{"compound": "wurtzite GaN", "system": "vacancy–H complex (v_Ga–H_i), charge -1, spin 1/2, about C1 symmetry, nucleus: Ga with 4 N at 1.94 to 1.95 Å, 4.74 Å from the atom with the most spin", "method": "r²SCAN on HSE06 geometries", "remark": "rough, as it's sensitive to the k-mesh; the isotropic part lacks core polarization; in a test radical the isotropic part was over 25% off the all-electron value", "⁶⁹Ga isotropic hyperfine coupling [MHz]": 4.74, "axial hyperfine coupling constant b of ⁶⁹Ga (with A∥ = a + 2b) [MHz]": 1.82}
{"compound": "ZB GaAs", "system": "vacancy–H complex (v_As–H_i), charge -1, spin 1/2, about C1 symmetry, nucleus: Ga with 4 As at 2.45 to 2.46 Å, 4.14 Å from the atom with the most spin", "method": "PBEsol on HSE06 geometries", "remark": "this charge is never the stable one; the isotropic part lacks core polarization", "⁶⁹Ga isotropic hyperfine coupling [MHz]": 108, "axial hyperfine coupling constant b of ⁶⁹Ga (with A∥ = a + 2b) [MHz]": 6.08}
{"compound": "beta-Ga2O3", "space_group": "C2/m", "system": "Si–vacancy complex (Si_Ga–v_Ga), charge -1, spin 1/2, on the Ga site with 4 O at a mean 1.84 Å and the Ga site with 4 O at a mean 1.84 Å, about Cs symmetry, nucleus: Ga with 4 O at 1.84 Å, 4.24 Å from the atom with the most spin", "method": "r²SCAN on HSE06 geometries", "remark": "this charge is never the stable one; the isotropic part lacks core polarization; in a test radical the isotropic part was over 25% off the all-electron value", "⁶⁹Ga isotropic hyperfine coupling [MHz]": -1.98, "axial hyperfine coupling constant b of ⁶⁹Ga (with A∥ = a + 2b) [MHz]": 3.56}
{"compound": "indium gallium zinc oxide InGaZnO4", "space_group": "P2/m", "system": "F–Li complex (F_O–Li_Zn), Ga and Zn ordered in rows, charge +2, spin 1, on the O site with 3 In and 1 Zn at a mean 2.12 Å, about C1 symmetry, nucleus: Ga with 5 O at 1.87 to 2.11 Å, 1.91 Å from the atom with the most spin", "method": "DD-PBE0 on HSE06 geometries", "remark": "the isotropic part lacks core polarization", "⁶⁹Ga isotropic hyperfine coupling [MHz]": -40.5, "axial hyperfine coupling constant b of ⁶⁹Ga (with A∥ = a + 2b) [MHz]": 0.52}
{"compound": "zinc-blende GaP", "system": "interstitial Ga (Ga_i), charge +2, spin 1/2, about Td symmetry, nucleus: Ga with 4 P at 2.34 to 2.45 Å, 4.86 Å from the atom with the most spin, mean of 4 alike", "method": "r²SCAN on HSE06 geometries", "remark": "the isotropic part lacks core polarization; in a test radical the isotropic part was over 25% off the all-electron value", "⁶⁹Ga isotropic hyperfine coupling [MHz]": 176, "axial hyperfine coupling constant b of ⁶⁹Ga (with A∥ = a + 2b) [MHz]": 17.8}